{"compound": "bare Ir(111) surface", "system": "ordered monolayer of the carboxylic acid C12H24O3 (R-COOH → RCOO* + ½ H2, R = 11-hydroxyundecyl), 3.93 molecules per square nanometre, with 1 in the computational cell", "method": "r2SCAN+rVV10 on rev-vdW-DF2 geometries", "remark": "not checked against measurements", "substrate work function before coating [eV]": 5.63}